First-principles data

Zn2(PO4)(OH) (space group P-1) was studied in DFT-r2SCAN, where its r2SCAN harmonic volumetric specific heat at 298 K equals 2.48 MJ/(m³·K).
MgPuO4 (magnesium plutonium oxide) (space group Cmmm, orthorhombic) was studied in derived from harmonic phonons (r2SCAN, with PBE+U's Born charges), where its r2SCAN harmonic volumetric specific heat at 298 K equals 2.66 MJ/(m³·K).
Gd(CN2)F (space group Cmcm, orthorhombic) was studied in derived from harmonic phonons (r2SCAN, with PBEsol's Born charges), where its r2SCAN harmonic volumetric specific heat at 298 K equals 2.44 MJ/(m³·K).
Within derived from harmonic phonons (r2SCAN, with PBEsol+U's Born charges), Li3NiMoO5 (lithium nickel molybdenum oxide) (space group P-1, triclinic) is found to have a r2SCAN harmonic volumetric specific heat at 298 K of 3.55 MJ/(m³·K).
Within DFT-r2SCAN, Li9Zn2P2F7 (space group Pm) is found to have a r2SCAN harmonic volumetric specific heat at 298 K of 3.25 MJ/(m³·K).